PBEsol gives orthorhombic La2Zn6SnGe2 (lanthanum zinc tin germanide) (Amm2, No. 38) a density of electronic states g(E) within roughly 0.4 eV on either side of the Fermi level of 0.196 states/eV per atom and a mixing energy relative to La2Zn6Ge3 and La2Zn6Sn3 in the P-62m structure of 8.413 meV atom⁻¹.
r2SCAN gives a two-dimensional crystal of Si5C3 an in-plane ⟨Y_2D⟩ of 132.4 N/m.
LDA predicts that trigonal In2GaAs2Sb (P3m1, No. 156) has a density of electronic states g(E) within roughly 0.4 eV on either side of the Fermi level of 0.085 states/eV per atom.
PBE predicts that a neutral V_{O} center (site 2 of 2) in rhombohedral ZnSnO3 (zinc metastannate) (R32, No. 155) (supercell size: 40 atoms) has a mean outward relaxation of the nearest neighbours around the defect of 0.018 Å and a largest displacement of a host atom of 0.253 Å.
vdW-DF-cx gives a two-dimensional crystal of 2H-tantalum disulfide (P63/mmc, No. 194) (3 monolayers) a cleaving energy of 0.47 J m-2.
PBE predicts that a (110) slab of orthorhombic intermetallic Fe2PtPd (Pmmm, No. 47) (t_film = 8.7 Å) has an electron work function of 4.78 eV.
PBEsol gives a (110) slab of chalcopyrite-type zinc tin phosphide (t_film = 6.0 Å) a surface energy of 0.84 J m-2.
HSE06@PBE predicts that a (11-20) slab of rhombohedral Cs2FI (R-3m, No. 166) (t_film = 9.6 Å) has a conduction band minimum below the vacuum level of 1.51 eV.
HSE06@PBE gives a two-dimensional crystal of monoclinic BiSbTe3 (P2/m, No. 10) (1 ML) a calculated band gap of 1.20 eV.
HSE06 predicts that a (111) slab of cubic diamond (carbon) (H-capped slab of thickness 16.4 Å) has a conduction band minimum below the vacuum level of 0.86 eV.
In the lab, bulk CdS (sphalerite, F-43m) shows a band gap of 2.42 eV (298 K). PBE gives the (110) surface of zinc-blende CdS (F-43m) (18.6 Å film) a calculated E_g^dir of 1.393 eV.
PBEsol predicts that a neutral Cu-on-Al antisite (next to 6 Al, 3 Cu and 2 Pt) in PtCuAl3 (P3m1) (30-atom cell) has a mean outward relaxation of the nearest neighbours around the defect of -0.031 Å and a largest displacement of a host atom of 0.123 Å.